Simulation summary

crystal  space group  case  theory  remark  surface energy [J/m2]
AgGaTe<sub>2</sub>  R3m  (11-20) slab, 11.1 Å film  r²SCAN+SOC  -  0.14
Ca<sub>3</sub>AuSn<sub>3</sub>Ge<sub>2</sub>  P-62m  (10-10) slab, 19.6 Å film  HSE06  doubtful: it includes the strain energy of another functional's geometry  0.54
In3Se2  R-3m  (10-11) surface, 10.5 Å film  r²SCAN+D4  -  0.54
PtTe5  P2/m  (100) surface, 15.3 Å film  HISS  doubtful: it includes the strain energy of another functional's geometry  0.28